compound & symmetry & system & theory & result \\
\hline
CuAu-ordered AlAs2Ga & - & -2% isotropic strain within the (001) plane & LDA & lowest zone-centre optic mode frequency (negative when imaginary) 78.31 1/cm \\
Ge2SiSn & #115 & -0.75% isotropic strain within the (100) plane & PBE & density of states within about 0.2 eV of the Fermi energy 0.025 states/eV per atom; total energy per atom referenced to zero strain 1.280 meV/atom; average in-plane stress (σ_xx + σ_yy)/2 (tensile > 0) -0.991 GPa \\
ScPb2BiO6 & Amm2 & - & HSE06 & calculated lowest direct bandgap 0.641 eV \\
AlGaO5Sn & #10 & - & SevenNet-l3i5 (machine-learned potential) & ΔE_f -2.11 eV/atom \\
cubic PbTiO3 & Pm-3m & started as Pm-3m & PBE & calculated lowest direct bandgap 1.646 eV \\
AlIn2N3 & #36 & at p = 20 GPa & PBE & average volume per atom 12.5 Å3/atom \\
Al3AsPSb & #156 & - & PBEsol & ΔE_f -0.33 eV/atom \\
AlAsGa2N4 & #111 & - & PBEsol & density of states within about 0.2 eV of the Fermi energy 0.164 states/eV per atom \\